Mn₃Pd₅ (#65)
functional: DFT-r2SCAN
elastic compliance constant s11 at T = 0 K: 12.1 1/TPa
elastic compliance constant s22 at T = 0 K: 9.40 1/TPa
elastic compliance constant s33 at T = 0 K: 9.25 1/TPa
elastic compliance constant s12 at T = 0 K: -5.41 1/TPa
elastic compliance constant s13 at T = 0 K: -5.10 1/TPa
elastic compliance constant s23 at T = 0 K: -1.41 1/TPa

CaAl₂O(BO₃)₂ (#167)
functional: DFT-r2SCAN
mean onsite force constant of the calcium atoms: 128 N/m
mean onsite force constant of the aluminum atoms: 473 N/m
mean onsite force constant of the boron atoms: 652 N/m
mean onsite force constant of the oxygen atoms: 369 N/m

Ca₂Cu₂O₅ (#33)
functional: DFT-r2SCAN
nearest-neighbour Cu–O distance: 1.81 Å
nearest-neighbour Ca–O distance: 2.25 Å

Cs₄FeO₃ (#2)
functional: r²SCAN+U+rVV10
mean onsite force constant of the cesium atoms: 45 N/m
mean onsite force constant of the iron atoms: 236 N/m
mean onsite force constant of the oxygen atoms: 101 N/m

CrVMo2O6 (R3), at 600 K
functional: r²SCAN+U
median free path ℓ of the phonons that carry heat: 36 nm
median speed of heat-carrying phonons: 3.5 km s⁻¹
median phonon lifetime (heat-carrying modes): 8.7 ps

Na₂Li(NH₂)₃ (#84)
functional: DFT-r2SCAN
highest polar LO phonon frequency: 3499 1/cm

CaGe₄O₉ (#5)
functional: DFT-r2SCAN
remark: signs depend on the cell's orientation
piezoelectric strain coefficient d14: -6.4 pC/N
piezoelectric strain coefficient d16: -22.6 pC/N
piezoelectric strain coefficient d21: -0.5 pC/N
piezoelectric strain coefficient d22: -7.7 pC/N
piezoelectric strain coefficient d23: 2.3 pC/N
piezoelectric strain coefficient d25: -2.2 pC/N

NaErO₂ (#166)
functional: DFT-r2SCAN
remark: without LO-TO splitting
highest phonon wavenumber at q = 0 (without LO–TO splitting): 503 1/cm